First-principles data

r2SCAN run on Ca2Ni3ZnSi4 in P-4m2, no. 115 finished: DOS(EF) = 0.43 per eV per atom
r2SCAN run on MgCoCrS4 in Imma, no. 74 finished: average volume of magnesium atoms by Bader partitioning = 6.3 Å3, average volume of cobalt atoms by Bader partitioning = 9.6 Å3, average volume of chromium atoms by Bader partitioning = 9.7 Å3, average volume of sulfur atoms by Bader partitioning = 24.6 Å3
r2SCAN run on BaPtAs2 in Cmcm, no. 63 finished: interband contribution to ε2 at 3 eV = 9.2, interband contribution to ε2 at 5 eV = 7.8
r2SCAN+rVV10 run on Ac2ONI in I-4m2, no. 119 finished: occupation n_2p per N atom = 3.8, barycentre of the filled part of the N 2p band referenced to the valence band edge Ev = -1.18 eV, occupation n_5p per I atom = 5.2, barycentre of the filled part of the I 5p band referenced to the valence band edge Ev = -3.87 eV
r2SCAN run on K2EuF6 in Immm, no. 71, 151Eu Mössbauer spectrum finished: chemical isomer shift of europium with respect to EuF3 = 8.8 mm/s
r2SCAN run on Ta2Se in C2/m, no. 12 finished: real part of the relative permittivity at 633 nm = 2.4, imaginary part of the relative permittivity at 633 nm = 20
r2SCAN run on Y3Rh4As4 in Immm, no. 71 finished: occupation n_4d per Y atom = 2.2, occupation n_4d per Rh atom = 8.3, band center ε_4d − EF of occupied Rh states = -2.68 eV, occupation n_4s per As atom = 1.5, band center ε_4s − EF of occupied As states = -11.97 eV, occupation n_4p per As atom = 3.6
r2SCAN+rVV10 run on TlInAt2 in R-3m finished: formation energy relative to the convex hull = 35 meV atom⁻¹, ρ_calc = 7.10 g/cm³, formation energy E_f calculated with spin–orbit coupling (SOC) = -0.337 eV per atom